First-principles data

0.781 at.% Sb-substituted Ge (Fd-3m, impurity density 3.4×10²⁰ cm⁻³), periodic array of neutral dopants, at the undoped r2SCAN lattice, no spin-orbit coupling, conduction band edge taken at L by DFT (r2SCAN) (remark: not checked against measurements) => electron–dopant scattering potential (rms matrix element × cell volume) for states 0.96 Å⁻¹ apart and 0.02 eV from the band edge 3 eV Å³
gaseous Rh(EtCp)(C2H4)2 by PBE0-D3(BJ) => smallest Rh-C interatomic distance, central atom to ligand 2.105 Å, largest Rh-C separation between central Rh and a ligand C 2.280 Å, IAO net atomic charge on the central rhodium atom 0.76 e, net Bader charge on the Rh center 0.51 e
gas-phase reaction Zr(OiPr)4 → Zr(OH)(OiPr)3 + propene by transition-state theory on PBE0-D3(BJ) (remark: not checked against measurements) => log10 of the high-pressure-limit unimolecular rate constant k∞ in s⁻¹ at 200 °C -15.8, log10 of the high-pressure-limit unimolecular rate constant k∞ in s⁻¹ at 300 °C -10.7, log10 of the high-pressure-limit unimolecular rate constant k∞ in s⁻¹ at 400 °C -7.0
the gas-phase reaction AlMe2(NEt2) → AlMe2(NHEt) + C2H4 by CCSD(T)//PBE0-D3(BJ) (remark: not checked against measurements) => Δ‡H at 298 K (one step) 292.9 kJ mol⁻¹
In-Ga-Zn oxide (amorphous, 4:2:3 metal atomic ratio), In atom (bonded to 5 O; to 6 O without the defect; 3.10 Å from the defect) at an O vacancy holding two H (charge 0; as two H on metals; the missing O was bonded to 4 In; nearest metals In at 2.1 Å, In at 2.2 Å, In at 2.6 Å, In at 2.6 Å and In at 3.3 Å) by LAK on r²SCAN geometries (remark: such values missed their lab check, which had only other elements; a learned potential made the glass) => QCC C_Q for In-115 -326 MHz
InGaZnO4 (amorphous), O atom (bonded to 1 In, 1 Ga and 1 Zn; 2.93 Å from the defect) at an O vacancy (charge +2; the missing O was bonded to 2 In, 1 Ga and 1 Zn; nearest metals Zn at 2.5 Å, In at 2.5 Å, Ga at 2.7 Å, In at 2.8 Å and Zn at 3.1 Å) by LAK on r²SCAN geometries (remark: such values missed their lab check; a learned potential made the glass) => C_Q(¹⁷O) 5.44 MHz
Ru vacancy on the Al-terminated (100) surface of CsCl-type RuAl, ideal cut, lowest-energy termination by DFT (r2SCAN) (remark: not checked against measurements; uses lower magnetic states in which it wasn't relaxed) => ν* (Vineyard) 24 THz, TS imaginary frequency (magnitude) 2.9 THz
hafnium atom replacing tellurium in a free-standing 2H-MoTe2 monolayer by rev-vdW-DF2 (remark: a lower bound, as the guest's own compounds aren't counted; not checked against measurements) => neutral-state formation energy at Mo-rich chemical potentials, with hexagonal close-packed hafnium as the Hf source 1.71 eV, neutral-state formation energy at Te-rich chemical potentials, with hexagonal close-packed hafnium as the Hf source 1.97 eV
bimolecular gas-phase exchange MoOCl3 + SiH(CH3)3 → MoH(O)Cl2 + SiCl(CH3)3 by ωB97X-D3(BJ) => entropy of activation at 298 K and 1 bar (doublet pathway, from separated reactants) -189.0 J/(mol K), ZPE correction to the doublet barrier height measured from the isolated reactants 5.4 kJ mol⁻¹
vacancy-compensated Hf-doped GaN in the layered hexagonal phase, kept flat, with 18.8% Hf and 6.25% vacancies per cation site, stress-free, one quasi-random Ga36Hf9N48 cell by DFT (LDA) (remark: not checked against measurements) => cell length a 3.363 Å, cell length c 4.599 Å
α-cristobalite SiO2(101) with 4.9 single silanols per nm², reaction O-SiMe3* + SiH(NMe2)3 → O-SiH(NMe2)2* + SiMe3(NMe2) (inhibitor's displacement; following O-H* + SiMe3(NMe2) → O-SiMe3* + HNMe2; the grafted Si is bonded to one O of the surface), 1.63 nm² cell by r²SCAN+rVV10 => product-state bond length of the newly formed Si–O bond 1.65 Å
Mn at the Σ5 symmetric tilt grain boundary on the (310) plane with [001] tilt axis in fcc Cu, one solute atom per 0.81 nm² by DFT (r2SCAN) (remark: only its sign was checked against measurements) => Δ(2γ_int) per solute atom in the Rice-Wang model, solute at its most stable site on either fracture surface (negative = embrittling) 0.37 eV, solute-induced change in work of separation, with the solute at its most stable site on either fracture surface 0.07 J/m2
zinc-blende indium(III) phosphide (F-43m, no. 216), substitutional F on the P site, neutral, F relaxed off the site, like an interstitial beside a vacancy, 1e20 defects/cm³ by HSE06 (partly with r²SCAN force constants) + T-matrix and Boltzmann transport (remark: the same calculation in r2SCAN missed its lab check; rough, as an atom is too loosely held to be harmonic) => mean phonon-defect scattering rate at 0.5 THz (mass perturbation only) 0.00048 ns⁻¹, mean phonon-defect scattering rate at 1 THz (mass perturbation only) 0.0093 ns⁻¹, mean phonon-defect scattering rate at 1.5 THz (mass perturbation only) 0.070 ns⁻¹, mean phonon-defect scattering rate at 2 THz (mass perturbation only) 0.39 ns⁻¹, mean phonon-defect scattering rate at 3 THz (mass perturbation only) 0.33 ns⁻¹
wurtzite GaN (P63mc), interstitial O, net spin 1 μB at charge -1 and 0 μB at charge -2, in a metastable form at charge -1 by DD-r²SCAN + one-dimensional multiphonon theory with HSE06 coupling (remark: one charge is never the lowest (negative U); the carrier changes its orbital on the way; from an extrapolated curve; other routes probably dominate; depends on where the coupling is taken; such values missed their lab check badly, and real capture can be far faster) => hole trapping cross-section at 300 K, direct multiphonon mechanism, trap charge -2 before capture 1.8e-20 cm²
isolated neutral Ti–In diatomic system, lowest electronic state found, spin-unrestricted by scalar-relativistic ωB97M-V (remark: unlike r2SCAN's) => Nα − Nβ at R = 0.6 Å 1, Nα − Nβ at R = 1.1 Å 3, Nα − Nβ at R = 1.5 Å 1, Nα − Nβ at R = 1.6 Å 1, Nα − Nβ at R = 2.4 Å 3
a free-standing (112) film of 8 cation layers cut from tetragonal (P42/nmc) HfO2, indexed on a 3.6 × 3.6 × 5.2 Å cell, with 1 HF taken up on each face per 36 Å² cell by r²SCAN+rVV10 (remark: the same calculation in HSE06 missed its lab check; it may have no barrier to the lower form; sensitive to the arrangement of H; only metastable; the k-mesh can miss a band edge) => ionization energy from the bulk VBM averaged over both surfaces 8.74 eV